Computed values

ZrIrCuAl in F-43m by HSE06 => formation energy from the elements -0.7 eV per atom
Cs2KInBr4 in P2/m, at 1.5 GPa by PBEsol (remark: without LO-TO splitting) => top zone-centre optical mode 132 cm^-1
rhombohedral InGa₂BSb₄ in R3m by LDA => DOS near EF (about ±0.2 eV) 0.068 states/eV per atom
orthorhombic ordered YFe₂Si₁.₅Ge₀.₅ in Amm2, ε_biax = +2.4% in the (001) plane, all other strains zero by PET-OMat-S (machine-learned potential) => wavenumber of the lowest-lying optical phonon at the Brillouin zone centre (negative if imaginary) 103.5 cm^-1
tetragonal BaMnGe (barium manganese germanide) in P4/nmm, biaxial ε∥ = -1%, (100) plane by PET-OMat-S (machine-learned potential) => wavenumber of the lowest-lying optical phonon at the Brillouin zone centre (negative if imaginary) 53.02 cm^-1
trigonal W₂Nb₂CN in P3m1 by r²SCAN => crystal density 12.23 g/cm³, average nearest-neighbor distance ⟨dNN⟩ 2.141 angstrom, length of lattice vector a 3.100 angstrom, c-axis lattice parameter 9.457 angstrom, mean distance between the tungsten site and the 3 closest atoms 2.128 angstrom
rhombohedral Sc₂YGaN₄ (scandium yttrium gallium nitride) in R3m by PET-OMat-S (machine-learned potential) => Hill-averaged shear modulus GH 73.48 GPa, Young's modulus (Voigt–Reuss–Hill average) 193.9 GPa, elastic constant C11 331.3 GPa, elastic constant C12 124.2 GPa, elastic constant C13 84.43 GPa, elastic constant C33 361.4 GPa
MgNi2Al in P4/mmm by PET-OMAD-S (machine-learned potential) => atomic volume 13 Å^3/atom
monoclinic ordered YAl₀.₅In₀.₅O₃ in Cm, biaxial ε∥ = -3%, (100) plane by r²SCAN => atomic volume 12 Å^3/atom
trigonal ordered Ba₀.₅Ca₀.₅CuP in P3̄m1 by r²SCAN => wavenumber of the lowest-lying optical phonon at the Brillouin zone centre (negative if imaginary) 90.34 cm^-1
monoclinic AgBSe₂ in Cc, 4 GPa by r²SCAN (remark: without LO-TO splitting) => top zone-centre optical mode 823 cm^-1
cubic intermetallic LiYPtPb in F4̄3m, constrained to the LiYPtSn lattice by HSE06 => computed bandgap energy 0.9 eV
RbKCaH4 in I4mm by PBEsol (remark: doubtful) => hole effective mass (harmonic mean over directions) 1.896 m0
orthorhombic intermetallic HfMn₂Cu₂Zn in Imm2 by vdW-DF2 => atomic volume 15 Å^3/atom
tetragonal ordered In₀.₅Al₀.₅Bi in I4̄2d, constrained to the InGaBi₂ lattice by HSE06 => computed bandgap energy 0.0 eV
trigonal ordered Mg₀.₅Zn₀.₅Se in P3m1 by PBEsol (remark: without LO-TO splitting) => top zone-centre optical mode 292 cm^-1